Q: What does ωB97M-V/C-PCM//B3LYP-D4 give for aqueous-phase rupture of the Ge–N linkage in GeF₃-NH₂, a molecular model of surface-oxidised germanium nitride, by H₂O₂ whose O–O bond stays unbroken (extra explicit waters: 3, etchant: 1 M, mechanism: associative) (remark: this method missed its lab check)?
A: The G(reactant complex) − G(separated reactants) at 25 °C is 38.3 kJ/mol, the ΔG for forming the first intermediate, an adduct, from the separate reactants at 25 °C is 1.9 kJ/mol, the G(TS2) − G(separated reactants) for H transfer at 25 °C is 6.2 kJ/mol, the Gibbs energy ΔG of the 2nd intermediate (addition complex) relative to the infinitely separated reactants at 25 °C is 1.8 kJ/mol, the ΔG(INT3, adduct) vs. separated reactants at 25 °C is -40.2 kJ/mol and the G(TS4) − G(separated reactants) for Ge–O bond formation at 25 °C is -34.0 kJ/mol.

Q: What does LC-ωPBE-D3(BJ)/SMD//B3LYP-D4 give for the aqueous cleavage of the Si-Si bond of SiH2(SiH3)-SiH3 (a cluster model of silicon) by OH⁻ (1 further explicit water, etchant at 1 mol/L, associative path) (remark: this method missed its lab check; with so few waters the separated reactants lie too high, so the etchant seems too reactive)?
A: The G(reactant complex) − G(separated reactants) at 25 °C is 26.9 kJ/mol, the ΔG for forming the first intermediate, an adduct, from the separate reactants at 25 °C is 17.7 kJ/mol, the Gibbs free energy of TS2 (Si–Si bond cleavage) relative to the separated reactants at 25 °C is 27.3 kJ/mol, the second-intermediate free energy referenced to the free reactants (bond broken, entering group bonded to the centre, 25 °C) is 23.6 kJ/mol, the relative Gibbs energy of the third transition state (hydrogen transfer, 25 °C, separated reactants = 0) is 21.0 kJ/mol and the Gibbs free energy of the product complex relative to the separated reactants at 25 °C is -65.6 kJ/mol.

Task: estimate the PBE0-D3(BJ)/SMD//B3LYP-D4 result for HO₂⁻ cleavage of the Si–N bond in Si(OH)₂F–NHSiH₃ (Si3N4 cluster model) in aqueous solution, without O–O bond scission (extra explicit waters: 3, etchant: 1 M, mechanism: associative) (remark: this method missed its lab check).
Answer: G(reactant complex) − G(separated reactants) at 25 °C -25.3 kJ/mol, Gibbs free energy of the first transition state (Si-O bond formation) relative to the separated reactants at 25 °C 11.3 kJ/mol, ΔG for forming the first intermediate, an adduct, from the separate reactants at 25 °C -12.8 kJ/mol, Gibbs energy ΔG of the 2nd intermediate (addition complex) relative to the infinitely separated reactants at 25 °C 8.9 kJ/mol, G(TS3, Si-N breaking) − ΣG(isolated reactants) at 25 °C 21.6 kJ/mol and Gibbs free energy of the product complex relative to the separated reactants at 25 °C -33.9 kJ/mol

Q: What does ωB97M-V/C-PCM//B3LYP-D4 give for hydrolysis of SiF₃–NHCH₃ (a cluster mimicking SiCN) at the Si–N bond promoted by H₃PO₄(aq) (extra explicit waters: 3, etchant: 1 M, mechanism: associative) (remark: this method missed its lab check)?
A: The G(reactant complex) − G(separated reactants) at 25 °C is 29.6 kJ/mol, the ΔG for forming the first intermediate, an adduct, from the separate reactants at 25 °C is 9.4 kJ/mol, the free energy at 25 °C of the second activated complex (2 hydrogen transfers) relative to the sum of the individual reactant free energies is 32.7 kJ/mol, the Gibbs energy ΔG of the 2nd intermediate (addition complex) relative to the infinitely separated reactants at 25 °C is -44.4 kJ/mol, the Gibbs free energy of TS3 (Si-O bond formation) relative to the separated reactants at 25 °C is -24.8 kJ/mol and the ΔG(INT3, adduct) vs. separated reactants at 25 °C is -58.0 kJ/mol.

Q: What does ωB97M-V/C-PCM//B3LYP-D4 give for HF₂⁻ attack on SiH(OSiH₃)₂–OSiH₃ (molecular model of HSQ) in water with cleavage of the Si–O bond (extra explicit waters: 3, etchant: 1 M, mechanism: associative) (remark: this method missed its lab check)?
A: The G(reactant complex) − G(separated reactants) at 25 °C is 43.9 kJ/mol, the ΔG for forming the first intermediate, an adduct, from the separate reactants at 25 °C is 43.1 kJ/mol, the free energy at 25 °C of the second activated complex (2 hydrogen transfers) relative to the sum of the individual reactant free energies is 60.2 kJ/mol, the Gibbs energy ΔG of the 2nd intermediate (addition complex) relative to the infinitely separated reactants at 25 °C is 45.3 kJ/mol, the ΔG(INT3, adduct) vs. separated reactants at 25 °C is 49.2 kJ/mol and the G(TS3, Si-O breaking) − ΣG(isolated reactants) at 25 °C is 52.2 kJ/mol.

Q: What does LC-ωPBE-D3(BJ)/SMD//B3LYP-D4 give for Si-Si bond cleavage in Si(SiH₃)(OH)₂-SiH₃ (a cluster model of silicon) by OH⁻ in aqueous solution (extra explicit waters: 4, etchant: 1 M, mechanism: associative) (remark: this method missed its lab check)?
A: The G(reactant complex) − G(separated reactants) at 25 °C is -17.8 kJ/mol, the Gibbs free energy of the first transition state (Si-O bond formation) relative to the separated reactants at 25 °C is 40.3 kJ/mol, the ΔG for forming the first intermediate, an adduct, from the separate reactants at 25 °C is 17.2 kJ/mol, the second-intermediate free energy referenced to the free reactants (bond broken, entering group bonded to the centre, 25 °C) is 4.9 kJ/mol, the relative Gibbs energy of the third transition state (hydrogen transfer, 25 °C, separated reactants = 0) is 4.4 kJ/mol and the Gibbs free energy of the product complex relative to the separated reactants at 25 °C is -110.5 kJ/mol.

Task: estimate the ωB97M-V/C-PCM//B3LYP-D4 result for the aqueous cleavage of the Al-N bond of Al(OH)2(H2O)-NH2 (a cluster model of AlN) by acid hydrolysis with H3O⁺ (3 further explicit waters, etchant at 1 mol/L, hydrolysis) (remark: this method missed its lab check; includes the metal's uptake of water; the metal may hold too few waters).
Answer: G(reactant complex) − G(separated reactants) at 25 °C -15.5 kJ/mol, ΔG(TS) relative to separated reactants (Al–N bond breaking, H transfer, 25 °C) 22.3 kJ/mol and Gibbs free energy of the product complex relative to the separated reactants at 25 °C -43.7 kJ/mol

Q: What does ωB97M-V/SMD//B3LYP-D4 give for Si nitride Si-N bond cleavage by H₂F₃⁻ (Si(NH₂)₂(OH)-N(SiH₃)₂ cluster, aqueous phase) (extra explicit waters: 3, etchant: 1 M, mechanism: associative) (remark: this method missed its lab check)?
A: The G(reactant complex) − G(separated reactants) at 25 °C is -1.7 kJ/mol, the G(TS1) − G(separated reactants) for Si–F bond formation with H transfer at 25 °C is 31.5 kJ/mol, the ΔG for forming the first intermediate, an adduct, from the separate reactants at 25 °C is -28.4 kJ/mol, the free energy at 25 °C of the second activated complex (2 hydrogen transfers) relative to the sum of the individual reactant free energies is -6.0 kJ/mol, the Gibbs energy ΔG of the 2nd intermediate (addition complex) relative to the infinitely separated reactants at 25 °C is -36.6 kJ/mol and the ΔG(INT3, adduct) vs. separated reactants at 25 °C is -88.8 kJ/mol.

Q: What does PBE0-D3(BJ)/SMD//B3LYP-D4 give for the aqueous oxidation of the Si-H bond of Si(SiH3)(OH)2-H (a cluster model of silicon) by ClO⁻ (3 further explicit waters, etchant at 1 mol/L, multistep oxidation) (remark: this method missed its lab check)?
A: The G(reactant complex) − G(separated reactants) at 25 °C is 4.5 kJ/mol, the Gibbs free energy of the first transition state (Si-O bond formation) relative to the separated reactants at 25 °C is 34.2 kJ/mol, the Gibbs energy of the addition intermediate at 25 °C measured from the isolated reactants is 29.4 kJ/mol, the free energy of the second transition state with respect to the isolated reactants, H–O bond making, Si–H bond breaking and O–Cl bond breaking, 25 °C is 53.7 kJ/mol and the Gibbs free energy of the product complex relative to the separated reactants at 25 °C is -420.8 kJ/mol.

Q: What does LC-ωPBE-D3(BJ)/SMD//B3LYP-D4 give for aqueous-phase scission of the germanium–oxygen bond in Ge(SiH₃)₃-OH (a molecular model for SiGe) by HF (explicit solvation by 3 extra waters, 1 molar etchant, direct channel, not via an adduct) (remark: this method missed its lab check)?
A: The G(reactant complex) − G(separated reactants) at 25 °C is 15.8 kJ/mol, the relative Gibbs energy of the TS at 25 °C (Ge-F formation, Ge-O cleavage and 4 H transfers, separated reactants = 0) is 67.2 kJ/mol and the Gibbs free energy of the product complex relative to the separated reactants at 25 °C is 7.1 kJ/mol.

Q: What does ωB97M-V/SMD//B3LYP-D4 give for the aqueous cleavage of the Y-O bond of Y(OH)2(H2O)-OY(OH)2(H2O) (a cluster model of Y2O3) by water (3 further explicit waters, in pure water, hydrolysis) (remark: this method missed its lab check; includes the metal's uptake of water; the metal may hold too few waters; forms with a further bridge, which can be much lower, were left out)?
A: The G(reactant complex) − G(separated reactants) at 25 °C is -73.3 kJ/mol, the free energy barrier to Y–O bond breaking measured from the isolated reactants at 25 °C is -36.6 kJ/mol and the Gibbs free energy of the product complex relative to the separated reactants at 25 °C is -45.7 kJ/mol.

Q: What does ωB97M-V/SMD//B3LYP-D4 give for the aqueous cleavage of the Si-O bond of Si(CH=CH2)(CH3)2-OSiH3 (a cluster model of a silylated oxide or low-k film) by HF with H3O⁺ (with 3 extra waters treated explicitly, 1 mol L⁻¹ preassembled etchant, direct pathway involving no adduct) (remark: this method missed its lab check)?
A: The G(reactant complex) − G(separated reactants) at 25 °C is 27.1 kJ/mol, the relative Gibbs energy of the TS at 25 °C (Si-F formation, Si-O cleavage and 3 H transfers, separated reactants = 0) is 79.0 kJ/mol and the Gibbs free energy of the product complex relative to the separated reactants at 25 °C is 10.4 kJ/mol.

Task: estimate the r²SCAN-D4/SMD//B3LYP-D4 result for the reaction SiH₃-H + OH⁻ in water with N(CH₃)₄⁺, breaking the Si-H bond (associative mechanism, 3 additional explicit waters, preformed etchant complex at 1 mol/L) (remark: this method missed its lab check).
Answer: G(reactant complex) − G(separated reactants) at 25 °C 22.0 kJ/mol, Gibbs free energy of the first transition state (Si-O bond formation) relative to the separated reactants at 25 °C 42.3 kJ/mol, ΔG for forming the first intermediate, an adduct, from the separate reactants at 25 °C 33.3 kJ/mol, second-intermediate free energy referenced to the free reactants (bond broken, entering group bonded to the centre, 25 °C) 27.4 kJ/mol and Gibbs free energy of the product complex relative to the separated reactants at 25 °C -66.7 kJ/mol

Q: What does ωB97M-V/C-PCM//B3LYP-D4 give for attack of two HF on the B–O bond of B(OH)F-OSi(OH)₃ (borosilicate glass cluster model) in water (associative mechanism, 3 additional explicit waters, preformed etchant complex at 1 mol/L) (remark: this method missed its lab check)?
A: The G(reactant complex) − G(separated reactants) at 25 °C is 24.6 kJ/mol, the G(TS1) − G(separated reactants) for B–F bond formation with H transfer at 25 °C is 49.2 kJ/mol, the Gibbs energy of the addition intermediate at 25 °C measured from the isolated reactants is 0.5 kJ/mol and the Gibbs free energy of the product complex relative to the separated reactants at 25 °C is -23.5 kJ/mol.

Task: estimate the r²SCAN-D4/SMD//B3LYP-D4 result for water attack on cluster-modeled V₂O₅ (VO(OH)₂-OVO(OH)₂) with V-O bond rupture in aqueous solution (3 extra explicit H2O, pure water, hydrolysis reaction) (remark: this method missed its lab check; includes the metal's uptake of water; the metal may hold too few waters; forms with a further bridge, which can be much lower, were left out).
Answer: G(reactant complex) − G(separated reactants) at 25 °C 16.5 kJ/mol and free energy barrier to V–O bond breaking measured from the isolated reactants at 25 °C 48.3 kJ/mol

Q: What does r²SCAN-D4/SMD//B3LYP-D4 give for aqueous-phase scission of the aluminum–nitrogen bond in AlCl₂(H₂O)-NH₂ (a molecular model for AlN) by HBr (extra explicit H2O: 3, etchant: 1 mol/L, preassociated, pathway: metal binds incoming ligand first) (remark: this method missed its lab check; includes the metal's uptake of water; the metal may hold too few waters)?
A: The G(reactant complex) − G(separated reactants) at 25 °C is -35.0 kJ/mol, the Gibbs free energy of the first transition state (Al-Br bond formation) relative to the separated reactants at 25 °C is 2.2 kJ/mol, the ΔG of the intermediate vs. separated reactants (bond intact, new ligand other than H2O on the metal, 25 °C) is 2.0 kJ/mol, the Gibbs free energy of TS2 (Al–N bond cleavage with H transfer) relative to the separated reactants at 25 °C is 62.5 kJ/mol and the Gibbs free energy of the product complex relative to the separated reactants at 25 °C is -6.1 kJ/mol.

Task: estimate the ωB97M-V/C-PCM//B3LYP-D4 result for the aqueous cleavage of the Ge-Ge bond of Ge(GeH3)(OH)2-GeH3 (a cluster model of germanium) by HF2⁻ (6 further explicit waters, etchant at 1 mol/L, associative path) (remark: this method missed its lab check).
Answer: G(reactant complex) − G(separated reactants) at 25 °C 10.8 kJ/mol, first transition-state Gibbs energy referenced to infinitely separated reactants (germanium–fluorine bond formation and 2 hydrogen transfers, 25 °C) 62.6 kJ/mol, ΔG for forming the first intermediate, an adduct, from the separate reactants at 25 °C 38.1 kJ/mol, Gibbs free energy of TS2 (Ge–Ge bond cleavage) relative to the separated reactants at 25 °C 121.1 kJ/mol, second-intermediate free energy referenced to the free reactants (bond broken, entering group bonded to the centre, 25 °C) 110.3 kJ/mol and Gibbs free energy of the product complex relative to the separated reactants at 25 °C 8.1 kJ/mol

Q: What does ωB97M-V/SMD//B3LYP-D4 give for the aqueous oxidation of the Si-Si bond of SiF-Si at a corner of a ten-atom cage cut from silicon and capped with H, as on a (111) face (a cluster model of silicon) by peracetic acid with HF (extra explicit H2O: 3, etchant: 1 M and preassociated, oxidation: multistep) (remark: this method missed its lab check)?
A: The G(reactant complex) − G(separated reactants) at 25 °C is 23.9 kJ/mol, the first transition-state Gibbs energy referenced to infinitely separated reactants (silicon–oxygen bond formation and 3 hydrogen transfers, 25 °C) is 72.1 kJ/mol, the Gibbs energy of the addition intermediate at 25 °C measured from the isolated reactants is 65.7 kJ/mol, the free energy of the second transition state (formation of the Si-O bond, cleavage of the Si-Si and O-O bonds and 2 hydrogen transfers) with respect to the isolated reactants at 25 °C is 85.7 kJ/mol and the Gibbs free energy of the product complex relative to the separated reactants at 25 °C is -482.2 kJ/mol.

Q: What does ωB97M-V/C-PCM//B3LYP-D4 give for the aqueous cleavage of the Sn-O bond of Sn(OH)3-OGa(OH)2(H2O) (a cluster model of an oxide of In, Ga, Zn or Sn, such as IGZO or ITO) by HF with H3O⁺ (extra explicit H2O: 3, etchant: 1 mol/L, preassociated, pathway: metal binds incoming ligand first) (remark: this method missed its lab check; includes the metal's uptake of water; the metal may hold too few waters; forms with a further bridge, which can be much lower, were left out)?
A: The G(reactant complex) − G(separated reactants) at 25 °C is -117.6 kJ/mol, the Gibbs free energy of the first transition state (Sn-F bond formation) relative to the separated reactants at 25 °C is -95.9 kJ/mol, the Gibbs energy change at 25 °C from the separated reactants to the first intermediate (bond uncleaved, metal bearing a new group other than water) is -148.6 kJ/mol, the G_rel of intermediate 2 after coordination of a new non-water ligand to the metal and before bond cleavage (25 °C, reference: separated reactants) is -90.2 kJ/mol and the G(TS3, Sn-O breaking) − ΣG(isolated reactants) at 25 °C is -85.2 kJ/mol.

Task: estimate the ωB97M-V/SMD//B3LYP-D4 result for the aqueous cleavage of the Si-B bond of SiH2(OH)-BH3⁻ (a cluster model of boron-doped silicon) by water (helped by NH3) (explicit solvation by 3 extra waters, 1 molar etchant, direct channel, not via an adduct) (remark: this method missed its lab check).
Answer: G(reactant complex) − G(separated reactants) at 25 °C 24.4 kJ/mol, first-TS Gibbs energy measured from the separated reactants, 2 H transfers, 25 °C 148.9 kJ/mol, relative Gibbs energy of the intermediate (bond unbroken, 25 °C, separated reactants = 0) 52.1 kJ/mol, Gibbs energy of the second transition state relative to the separated reactants (Si-O forms, Si-B breaks and 2 H transfers, 25 °C) 62.5 kJ/mol and Gibbs free energy of the product complex relative to the separated reactants at 25 °C -71.5 kJ/mol

Q: What does ωB97M-V/C-PCM//B3LYP-D4 give for the aqueous cleavage of the In-P bond of In(OH)2(H2O)-PH2 (a cluster model of InP) by HF (4 further explicit waters, etchant at 1 mol/L, a path on which the metal first binds the new group) (remark: this method missed its lab check; includes the metal's uptake of water; the metal may hold too few waters)?
A: The G(reactant complex) − G(separated reactants) at 25 °C is -31.1 kJ/mol, the ΔG(TS1) vs. separated reactants (H transfer, 25 °C) is 41.7 kJ/mol, the Gibbs energy of the first intermediate relative to the separated reactants, with the bond whole and no new group other than water on the metal, 25 °C is -4.4 kJ/mol, the free energy of the second transition state (formation of the In–F bond) relative to the isolated reactants at 25 °C is 36.1 kJ/mol, the G_rel of intermediate 2 after coordination of a new non-water ligand to the metal and before bond cleavage (25 °C, reference: separated reactants) is -21.4 kJ/mol and the G(TS3, In-P breaking) − ΣG(isolated reactants) at 25 °C is -13.2 kJ/mol.

Q: What does r²SCAN-D4/SMD//B3LYP-D4 give for the aqueous cleavage of the Si-Si bond of Si(SiH3)(OH)2-SiH3 (a cluster model of silicon) by water (no further explicit waters, etchant at 1 mol/L, direct path with no adduct) (remark: this method missed its lab check)?
A: The G(reactant complex) − G(separated reactants) at 25 °C is 2.4 kJ/mol, the relative free energy of the transition state with respect to the separated reactants, Si-O forms, Si-Si breaks and H transfers, 25 °C is 135.0 kJ/mol and the Gibbs free energy of the product complex relative to the separated reactants at 25 °C is -95.3 kJ/mol.

Task: estimate the r²SCAN-D4/SMD//B3LYP-D4 result for water attack on cluster-modeled SiO₂ (Si(OH)F₂-OSiH₃) with Si-O bond rupture in aqueous solution (associative reaction in pure water with 2 more waters included explicitly) (remark: this method missed its lab check).
Answer: G(reactant complex) − G(separated reactants) at 25 °C 4.5 kJ/mol, G(TS1) − G(separated reactants) for Si–O bond formation with H transfer at 25 °C 49.3 kJ/mol, ΔG for forming the first intermediate, an adduct, from the separate reactants at 25 °C 23.9 kJ/mol, G(TS2) − G(separated reactants) for H transfer at 25 °C 29.3 kJ/mol, Gibbs energy ΔG of the 2nd intermediate (addition complex) relative to the infinitely separated reactants at 25 °C 30.9 kJ/mol and G(TS3, Si-O breaking) − ΣG(isolated reactants) at 25 °C 38.1 kJ/mol

Task: estimate the r²SCAN-D4/SMD//B3LYP-D4 result for the Ga-O bond-breaking reaction in wet etching of Ga silicate by aqueous HF (cluster model Ga(OH)₂(H₂O)-OSi(OH)₃) (with 3 extra explicit water molecules and 1 M etchant, route where the new group first attaches to the metal) (remark: this method missed its lab check; includes the metal's uptake of water; the metal may hold too few waters; forms with a further bridge, which can be much lower, were left out).
Answer: G(reactant complex) − G(separated reactants) at 25 °C -21.6 kJ/mol, Gibbs free energy of the first transition state (Ga-F bond formation) relative to the separated reactants at 25 °C 2.1 kJ/mol, Gibbs energy change at 25 °C from the separated reactants to the first intermediate (bond uncleaved, metal bearing a new group other than water) -37.7 kJ/mol, G(TS2) − G(separated reactants) for H transfer at 25 °C -19.0 kJ/mol, G_rel of intermediate 2 after coordination of a new non-water ligand to the metal and before bond cleavage (25 °C, reference: separated reactants) -23.2 kJ/mol and G(TS3, Ga-O breaking) − ΣG(isolated reactants) at 25 °C -7.0 kJ/mol

Task: estimate the PBE0-D3(BJ)/SMD//B3LYP-D4 result for Hf–O bond cleavage in HfF₃-OHf(OH)₃ (a cluster model of HfO₂) by HF₂⁻ in aqueous solution (with 3 extra explicit water molecules and 1 M etchant, route where the new group first attaches to the metal) (remark: this method missed its lab check; includes the metal's uptake of water; the metal may hold too few waters; forms with a further bridge, which can be much lower, were left out).
Answer: G(reactant complex) − G(separated reactants) at 25 °C -88.5 kJ/mol, G(TS1) − G(separated reactants) for Hf–F bond formation with H transfer at 25 °C -59.8 kJ/mol, Gibbs energy change at 25 °C from the separated reactants to the first intermediate (bond uncleaved, metal bearing a new group other than water) -149.3 kJ/mol, free energy of the second transition state (Hf–F bond formation and hydrogen transfer) with respect to the isolated reactants at 25 °C -104.9 kJ/mol, G_rel of intermediate 2 after coordination of a new non-water ligand to the metal and before bond cleavage (25 °C, reference: separated reactants) -174.1 kJ/mol and G(TS3, Hf-O breaking) − ΣG(isolated reactants) at 25 °C -114.1 kJ/mol

Task: estimate the PBE0-D3(BJ)/SMD//B3LYP-D4 result for aqueous-phase scission of the titanium–oxygen bond in Ti(OH)₃-OTi(OH)₃ (a molecular model for TiO₂) by HCl (extra explicit H2O: 3, etchant: 1 mol/L, preassociated, pathway: metal binds incoming ligand first) (remark: this method missed its lab check; includes the metal's uptake of water; the metal may hold too few waters; forms with a further bridge, which can be much lower, were left out).
Answer: G(reactant complex) − G(separated reactants) at 25 °C -26.6 kJ/mol, Gibbs free energy of the first transition state (Ti-Cl bond formation) relative to the separated reactants at 25 °C -7.2 kJ/mol, ΔG of the intermediate vs. separated reactants (bond intact, new ligand other than H2O on the metal, 25 °C) -3.8 kJ/mol, G(TS2) − G(separated reactants) for the Ti–O bond-breaking step at 25 °C 32.7 kJ/mol and Gibbs free energy of the product complex relative to the separated reactants at 25 °C 15.7 kJ/mol

Task: estimate the PBE0-D3(BJ)/SMD//B3LYP-D4 result for the aqueous oxidation of the Si-H bond of Si(OSiH3)2(SiH3)-H (a cluster model of silicon's native oxide) by H2O2 with NH3 (3 further explicit waters, etchant at 1 mol/L, its parts already together, multistep oxidation) (remark: this method missed its lab check).
Answer: G(reactant complex) − G(separated reactants) at 25 °C 29.9 kJ/mol, G(TS1) − G(separated reactants) for Si–O bond formation with H transfer at 25 °C 41.1 kJ/mol, Gibbs energy of the addition intermediate at 25 °C measured from the isolated reactants 27.2 kJ/mol, Gibbs free energy of TS2 (H–O formation, Si–H and O–O cleavage, H transfer) relative to the separated reactants at 25 °C 61.4 kJ/mol and Gibbs free energy of the product complex relative to the separated reactants at 25 °C -434.1 kJ/mol

Task: estimate the r²SCAN-D4/SMD//B3LYP-D4 result for Si–O bond cleavage in Si(OSiH₃)(OH)₂-OH (SiO₂ cluster model) by HF₂⁻ and NH₄⁺ in aqueous solution (associative mechanism, 3 additional explicit waters, preformed etchant complex at 1 mol/L) (remark: this method missed its lab check).
Answer: G(reactant complex) − G(separated reactants) at 25 °C 5.9 kJ/mol, G(TS1) − G(separated reactants) for Si–F bond formation with H transfer at 25 °C 37.9 kJ/mol, ΔG for forming the first intermediate, an adduct, from the separate reactants at 25 °C 24.5 kJ/mol, Gibbs energy ΔG of the 2nd intermediate (addition complex) relative to the infinitely separated reactants at 25 °C 16.7 kJ/mol, ΔG(INT3, adduct) vs. separated reactants at 25 °C 21.1 kJ/mol and G(TS3, Si-O breaking) − ΣG(isolated reactants) at 25 °C 24.3 kJ/mol

Task: estimate the PBE0-D3(BJ)/SMD//B3LYP-D4 result for Al-O bond cleavage in Al(OH)₂(H₂O)-OAl(OH)₂(H₂O) by (COOH)2(aq), with Al(OH)₂(H₂O)-OAl(OH)₂(H₂O) as a model cluster for Al₂O₃ (with 3 extra explicit water molecules and 1 M etchant, route where the new group first attaches to the metal) (remark: this method missed its lab check; includes the metal's uptake of water; the metal may hold too few waters; forms with a further bridge, which can be much lower, were left out).
Answer: G(reactant complex) − G(separated reactants) at 25 °C -48.9 kJ/mol, Gibbs free energy of the first transition state (Al-O bond formation) relative to the separated reactants at 25 °C -9.4 kJ/mol, Gibbs energy change at 25 °C from the separated reactants to the first intermediate (bond uncleaved, metal bearing a new group other than water) -53.0 kJ/mol and free energy of the second transition state (formation of the Al–O bond) relative to the isolated reactants at 25 °C -30.9 kJ/mol

Q: What does PBE0-D3(BJ)/SMD//B3LYP-D4 give for the aqueous cleavage of the Si-N bond of Si(NH2)(OH)2-NH2 (a cluster model of silicon nitride) by HF2⁻ with NH4⁺ (3 further explicit waters, etchant at 1 mol/L, its parts already together, associative path) (remark: this method missed its lab check)?
A: The G(reactant complex) − G(separated reactants) at 25 °C is -7.4 kJ/mol, the Gibbs free energy of the first transition state (Si-F bond formation) relative to the separated reactants at 25 °C is 20.1 kJ/mol, the Gibbs energy of the addition intermediate at 25 °C measured from the isolated reactants is -36.0 kJ/mol, the G(TS2) − G(separated reactants) for the Si–N bond-breaking step at 25 °C is -19.0 kJ/mol and the Gibbs free energy of the product complex relative to the separated reactants at 25 °C is -48.5 kJ/mol.

Task: estimate the DLPNO-CCSD(T)/CBS//B3LYP-D4 plus ωB97M-V/SMD solvation result for the aqueous cleavage of the Si-N bond of SiF3-N(SiH3)2 (a cluster model of silicon nitride) by acid hydrolysis with H3O⁺ (1 further explicit water, etchant at 1 mol/L, associative path) (remark: this method missed its lab check; with so few waters the separated reactants lie too high, so the etchant seems too reactive).
Answer: G(reactant complex) − G(separated reactants) at 25 °C 34.9 kJ/mol, Gibbs free energy of the first transition state (Si-O bond formation) relative to the separated reactants at 25 °C 86.8 kJ/mol, ΔG for forming the first intermediate, an adduct, from the separate reactants at 25 °C 79.4 kJ/mol, G(TS2) − G(separated reactants) for H transfer at 25 °C 93.4 kJ/mol, Gibbs energy ΔG of the 2nd intermediate (addition complex) relative to the infinitely separated reactants at 25 °C 40.4 kJ/mol and ΔG(TS3, Si–N cleavage + H transfer) vs. separated reactants at 25 °C 58.6 kJ/mol

Q: What does ωB97M-V/SMD//B3LYP-D4 give for the wet step in which water, helped by H₃PO₄, hydrolyses the Si-O bond of Si(C₂H₅)(CH₃)₂-OSiH₃ (silylated oxide or low-k film cluster model) in aqueous solution (explicit solvation by 3 extra waters, 1 molar etchant, direct channel, not via an adduct) (remark: this method missed its lab check)?
A: The G(reactant complex) − G(separated reactants) at 25 °C is 15.4 kJ/mol, the transition-state free energy relative to infinitely separated reactants at 25 °C (new Si–O bond forms as old Si–O bond breaks, with 2 H transfers) is 99.0 kJ/mol and the Gibbs free energy of the product complex relative to the separated reactants at 25 °C is 31.1 kJ/mol.